crystal	space group	case	method	remark	result
AlInGa2S6	R3	-	LDA	-	a-axis lattice constant 6.174 Å; length of lattice vector c 16.65 Å; mass per unit volume 4.292 g cm⁻³; mean distance to the closest neighbouring atom 2.390 Å; shortest In–X distance (X in the first shell) 2.501 Å; d_max from In to its first coordination shell 2.667 Å
B2Nb2SO7	Cm	-3% biaxial strain in the (010) plane	PET-OMat-S (machine-learned potential)	-	average volume per atom 10.0 A^3/atom
As₂Ga₃P	I4̄m2, no. 119	lattice parameters set to Al₃PAs₂ values	PW91	-	hole effective mass mh* harmonically averaged over directions 0.106 m_0
Ir2Si	P63/mmc	at 20 GPa	PBEsol	-	average volume per atom 12.8 A^3/atom
Sr2PbZrO6	Fm-3m	-	PBEsol	-	calculated Eg (direct) 2.800 eV
BaPbSn2O6	P4/mmm	-	r2SCAN	doubtful: it includes the strain energy of another functional's geometry	formation enthalpy -2.07 eV per atom
Al₈CuNi₆Pt	Pmmm, no. 47	-	LDA	-	DOS near EF (about ±0.4 eV) 0.343 states/eV per atom
Hf₂O₈SiTi	I4̄m2, no. 119	-	PBEsol	-	static relative permittivity 16.5
ClPSnZn	-	nanosheet	HSE03	doubtful	E_vac − E_VBM 5.00 eV
F₃O₄Pt₃V	R3, no. 146	-	PBE+U	-	largest atomic spin magnetic moment 0.000 Bohr magnetons
NaNbS₂	P6₃/mmc, no. 194	(101̄0) plane strained biaxially by +3%, remaining dimensions unchanged	HSE06@PBE	-	calculated electronic band gap 0.82 eV
GeHf₅N₈	F4̄3m, no. 216	-	PBE	doubtful: it includes the strain energy of another functional's geometry	formation enthalpy -1.45 eV per atom